{"formula": "SnPbSSe", "sg": "No. 8", "case": "(010) facet, 10.6 Å thick film", "xc": "HISS", "electron affinity [eV]": 3.93}
{"formula": "CaPd3Au2", "sg": "R-3m", "case": "(0001) surface, 14.0 Å film", "xc": "AM05", "work function φ [eV]": 3.32}
{"formula": "Rh3NbTi2", "sg": "No. 123", "case": "(110) facet, 6.2 Å thick film", "xc": "HSEsol+SOC", "calculated band-gap energy [eV]": 0.00}
{"formula": "TiIn3", "sg": "I4/mmm", "case": "neutral C interstitial, 36-atom cell, Ti-rich", "xc": "PBEsol", "defect formation enthalpy ΔHf [eV]": 1.31}
{"formula": "ZnNiCoZr", "sg": "No. 216", "case": "(110) facet, 8.5 Å thick film", "xc": "LDA", "density of states within about 0.2 eV of the Fermi energy [states/eV per atom]": 0.714}
{"formula": "vanadia", "sg": "No. 9", "case": "neutral oxygen vacancy (Vac_O) (site 3 of 5), 28-site supercell", "xc": "LC-ωPBE", "remark": "doubtful", "calculated largest Eg near the Fermi energy [eV]": 7.293, "expt.": "undoped V2O5 (Pmmn): band gap = 2.3 eV"}
{"formula": "In2Mg2Ca2Ba", "sg": "No. 166", "xc": "PBEsol", "bulk elastic modulus [GPa]": 28}
{"formula": "Ca6Sr2SiGe3", "sg": "No. 6", "xc": "LDA", "remark": "doubtful: it includes the strain energy of another functional's geometry", "energy of mixing ΔE_mix (reference states: SrCa3Ge2 and SrCa3Si2, both in space group Pmc21) [meV atom⁻¹]": 0.115}
{"formula": "CuAg2PS4", "sg": "No. 82", "case": "(100) facet, 11.1 Å thick film", "xc": "r2SCAN", "ionization potential [eV]": 5.89}
{"formula": "kyanite (Al2SiO5)", "sg": "No. 2", "case": "silver replacing aluminum (AgAl) (site 4 of 4), 1/8 substitution", "xc": "HSE06", "substitution energy [eV]": 10.20}
{"formula": "zinc molybdenum oxide", "sg": "No. 13", "case": "germanium replacing molybdenum (GeMo), 1/4 substitution", "xc": "HSE06", "substitution energy [eV]": 5.46}
{"formula": "BiZnCu", "sg": "No. 216", "case": "(110) facet, 4.4 Å thick film", "xc": "r²SCAN+SOC", "remark": "doubtful: it includes the strain energy of another functional's geometry", "surface energy σ [J/m²]": 0.30}
{"formula": "Ni2Pd2TiZrHfAs4", "sg": "No. 6", "xc": "PET-OMat-S (machine-learned potential)", "Hill shear modulus [GPa]": 56.01, "polycrystalline Young's modulus (Hill) [GPa]": 146.6, "maximum zone-centre vibrational frequency of the computational cell [cm⁻¹]": 275.1, "energy of mixing ΔE_mix (reference states: Zr2TiPd2Ni2As4 and Hf2TiPd2Ni2As4, both in space group Pm) [meV atom⁻¹]": 0.020, "ν_VRH": 0.309, "aggregate compressional wave velocity VP [km/s]": 4.878}
{"formula": "InCu2LaGe", "sg": "No. 129", "case": "(100) facet, 4.3 Å thick film", "xc": "r2SCAN", "surface energy σ [J/m²]": 1.22}
{"formula": "GaTi3N", "sg": "No. 127", "xc": "PBEsol", "remark": "without LO-TO splitting", "ω_max(Γ) [cm⁻¹]": 661}
{"formula": "Ga3Al2P2Sb3", "sg": "Cm", "xc": "HSE06", "calculated band-gap energy [eV]": 1.22}
{"formula": "BeZn2Se2Te", "sg": "P3m1", "case": "(11-20) surface, 6.0 Å film", "xc": "HSE06", "mean nearest-neighbour (NN) spacing [Å]": 2.328, "height difference between the highest and lowest nuclei in the film [Å]": 4.304, "minimum interatomic distance [Å]": 2.135}
{"formula": "CoHfYAs2", "sg": "No. 186", "case": "(11-20) facet, 8.0 Å thick film", "xc": "PET-OMat-S+D3(BJ) (machine-learned potential)", "surface energy σ [J/m²]": 2.00}
{"formula": "In4PAs2Sb", "sg": "No. 82", "case": "neutral interstitial arsenic (As_i), relative to the pure elements, supercell of 32 atoms", "xc": "LDA", "remark": "doubtful: it includes the strain energy of another functional's geometry", "defect formation enthalpy ΔHf [eV]": 2.16}
{"formula": "Mo2NbHf3N6", "sg": "No. 146", "case": "tungsten replacing niobium (WNb), 1/4 substitution", "xc": "r²SCAN+SOC", "density of states within about 0.4 eV of the Fermi energy [states/eV per atom]": 0.252}
{"formula": "CdHgZnTe3", "sg": "P3m1", "case": "neutral Zn-on-Hg antisite (site 1 of 2), 36-atom cell", "xc": "HSE06", "average displacement of first-nearest-neighbor atoms away from the defect site [Å]": -0.134, "largest displacement magnitude among host-lattice atoms [Å]": 0.149}
{"formula": "PdCo4Hf5", "sg": "No. 123", "case": "(101) facet, 9.2 Å thick film", "xc": "r2SCAN", "remark": "doubtful", "magnetic moment per atom [Bohr magnetons per atom]": 0.48}
{"formula": "Sc2NbSi2", "sg": "P4/mbm", "case": "Hf substituting for Nb, 1 in 6", "xc": "r²SCAN+SOC", "substitution energy [eV]": -0.12}
{"formula": "titanium(II) chloride", "sg": "No. 42", "case": "two-dimensional (2D) nanosheet, 2 layers thick", "xc": "LDA", "electron affinity [eV]": 3.58}